PBEsol gives (Zn, O)-codoped rock-salt Al$_{0.67}$Sc$_{0.33}$N with 2.08% of the cations replaced by Zn and 2.08% of the anions by O (stress-free, one quasi-random Al31Sc16ZnN47O cell) (remark: not checked against measurements) a lattice constant a of 4.216 Å.
r2SCAN ΔSCF on r2SCAN+rVV10 geometries gives a Cl atom (in a molecule with no bond to the surface; bonded to 3 F) of intact adsorbed ClF3 on Si(100)-(2×1) with one OH and one H coadsorbed on each dimer in a non-alternating arrangement along the row (coverage 0.85 per nm²) (remark: not checked against measurements; the surface is metastable, as it has a lower form; at best metastable, as a reacted form is lower; functionals disagree widely) a Cl 2p3/2 CLS in the initial-state approximation, relative to Cl bonded to 3 F in an isolated ClF$_{3}$ molecule of -1.17 eV.
r2SCAN gives an O atom (neighbours In at 2.10 Å (which has 5 O), In at 2.14 Å (5 O), In at 2.19 Å (5 O); 3.18 Å from the defect) at an O vacancy (charge +2; the missing O was bonded to 3 In; nearest metals In at 2.3 Å, In at 2.5 Å, In at 3.2 Å, In at 3.6 Å and In at 3.7 Å) in a-InZnO (In:Zn = 5:1) (remark: not checked against measurements; a learned potential made the glass; includes a lasting rearrangement of the glass; without the cell's charged background, about 0.2 eV higher per unit of positive charge; with the core hole its sign may differ) an initial-state O 1s binding energy relative to the average for oxygen in the defect-free film of 0.04 eV and an initial-state oxygen 1s core-electron binding energy minus that of the same atom without the defect of -0.50 eV.
CCSD(T) with measured sublimation enthalpies and rev-vdW-DF2's formation energy of the solid gives the reaction Ti(N(CH3)2)3Cp(g) + 2 SiH4(g) → TiSi2(s) + CpH(g) + 3 CH3NCH2(g) + 5 H2(g) a ΔH_298K for the reaction of 3.30 eV.
RPBE//r2SCAN+rVV10 gives the reaction Al(CH3)3(g) + H* → Al(CH3)2* + CH4(g) (exchange with a surface group; the molecule's C atom bonds to the surface group's H atom, and the rest of the molecule stays on the surface) at a surface N atom on InN(000$\bar{1}$) with adsorbed H (H on three top atoms in four, 1.30 nm² cell) (remark: not checked against measurements) an adsorption energy before reaction (negative if bound) of -1.07 eV, an E(separated products) − E(separated reactants) of -0.58 eV, a reaction energy to the adsorbed product state, referenced to the separated reactants, before desorption of -0.48 eV and an E$_{des}$ (product) of -0.10 eV.
r2SCAN ΔSCF on r2SCAN+rVV10 geometries gives a C atom (in C3H9Si; bonded to 3 H and Si; one of 3 alike) of reacted SiMe3(NHSiMe3) (split into C3H9Si (on Si) and C3H10NSi (on Si)) on bare NiSi(010), in the setting Pnma, whose b is the shortest axis (coverage 0.44 per nm²) (remark: not checked against measurements; the thin slab distorts; the surface is metastable, as it has a lower form; other products may be lower) a core-level C 1s binding-energy shift (relative to C bonded to 3 H and Si in gaseous SiMe3(NHSiMe3), after adding the adsorbate-free surface's work function) of -0.93 eV, an initial-state part of the C 1s shift (relative to C bonded to 3 H and Si in gaseous SiMe3(NHSiMe3), after adding the adsorbate-free surface's work function) of 0.89 eV and a final-state (screening) part of the C 1s shift (relative to C bonded to 3 H and Si in gaseous SiMe3(NHSiMe3), after adding the adsorbate-free surface's work function) of -1.82 eV.
HSE06 on r2SCAN geometries gives one impact of a neutral 50 eV Ar atom on β-Si$_{3}$N$_{4}$(0001) with 6.0 NH$_{2}$ and 6.0 NH per nm² after 6.0 NH$_{2}$ per nm² were exchanged for Cl (incident along the normal, aimed at a point 0.1 Å from the highest Si atom, on a line that passes 1.00 Å from Cl 1.7 Å above the top and 0.10 Å from Si 0.1 Å below the top, slab at 0 K, at the moment of the greatest force on the projectile) (remark: not checked against measurements; one trajectory, not a mean) a relative potential energy (reference: substrate at rest, projectile far from the surface) of 16.18 eV.
r2SCAN predicts that an added bromine atom in amorphous Ti$_{42}$Si$_{8}$N$_{50}$ (in one cell, at the highest saddle of the easiest endless path, with nearby atoms Ti 2.33, Si 2.39, Ti 2.49, Ti 2.55, N 2.60, N 2.65, N 2.66 Å away) (remark: a learned potential made the glass) has a Bader effective charge of Br of -0.64 e, an approximate partial atomic volume of bromine of 17.9 Å³ and a maximum host-atom displacement (N atom) of 1.33 Å.
harmonic transition-state theory on RPBE//rev-vdW-DF2 predicts that fluorine-assisted abstraction SiH$_{4}$* + F* → SiH$_{3}$* + HF* on Ru(0001) precovered with 11.8 F per nm² (1.02 nm² cell) (remark: the barrier may be too high, as the path starts above the reactants' lowest state; only an estimate, as no saddle converged) has a 200 °C forward rate constant per site at unit coverages, log10(k/s⁻¹) of -4.5, a 300 °C forward rate constant per site at unit coverages, log10(k/s⁻¹) of -1.4 and a 400 °C forward rate constant per site at unit coverages, log10(k/s⁻¹) of 0.8.
HISS gives an interstitial H defect in the near-interface region of an amorphous SiO$_{2}$/monolayer MoS$_{2}$ stack (0.4 Å into the monolayer MoS2 from interface 2, bonded to 1 O at charge +1, bonded to 1 S at charge -1) (remark: one site in one model; a metastable level in HSE06; includes a wider rearrangement of the stack; the same calculation in HSE06 missed its lab check) a thermodynamic charge transition level ε(+1/0) relative to the valence band maximum of monolayer MoS$_{2}$ of 2.02 eV.
RPBE gives a single O adatom on Ta(100) (remark: not checked against measurements) an energy change on adsorbing an isolated atom on the surface (negative if bound) of -7.272 eV.
rev-vdW-DF2 predicts that SiCl$_{4}$* → SiCl$_{3}$* + Cl* on O-precovered, Si-terminated tetragonal WSi$_{2}$(112) (12.1 O/nm²) (1.24 nm² cell) (remark: the barrier may be too high, as the path starts above the reactants' lowest state; the surface itself rearranges; the layer rearranges into a higher form than its reference, and a lower one may exist; may include a further rebuilding of the surface; the barrier may be too low, as DFT didn't follow the whole path) has a r(Cl···Si) of the scissile bond in the transition structure of 2.80 Å, a magnitude of the TS imaginary frequency with the slab atoms held fixed of 41 cm-1, a net Bader charge on the adsorbate in the activated complex of -0.55 e and a ZPE difference between transition state and initial state of -0.04 eV.